First-principles data

HSE06 run on K3AuSn4 (space group Pmmn), (100) surface, ending in Sn over K3AuSn2, from the bulk band edges finished: valence band maximum below the vacuum level = 3.9 eV
r2SCAN run on CuB2S4O16 (space group P-1, triclinic), (-111)-oriented surface, half a layer of O termination above 2 O, B, O, half a layer of O and O, from the bulk band edges finished: valence band maximum below the vacuum level = 8.8 eV
r2SCAN+rVV10 run on inverse perovskite Ba3GeO (space group Pnma, orthorhombic), (001)-oriented surface, 2 Ba termination above Ba, from the bulk band edges finished: valence band maximum below the vacuum level = 1.9 eV
HSE06 run on corundum-type Mg4Ta2O9, (10-11)-oriented surface, O (out of 3 O) termination above Mg (out of Mg2Ta), O (out of 3 O), 2 O (out of 3 O), MgTa (out of Mg2Ta), 2 O (out of 3 O) and Mg2Ta, from the bulk band edges finished: valence band maximum below the vacuum level = 7.9 eV
HSE06 run on beta-InSe (space group P63/mmc), (0001) surface, ending in Se over In, from the bulk band edges finished: valence band maximum below the vacuum level = 5.7 eV
r2SCAN run on beta-B2O3 (space group Cmc21, orthorhombic), (110)-oriented surface, BO termination above O, from the bulk band edges finished: valence band maximum below the vacuum level = 8.3 eV
HSE06 run on Zn2SnSiP4 (space group I-4), (001) surface, ending in half a plane of ZnSn over 2 P, from the bulk band edges finished: valence band maximum below the vacuum level = 5.0 eV
HSE06 run on scheelite-type CaMoO4 (space group I41/a), (101) surface, ending in CaO over O, from the bulk band edges finished: valence band maximum below the vacuum level = 7.1 eV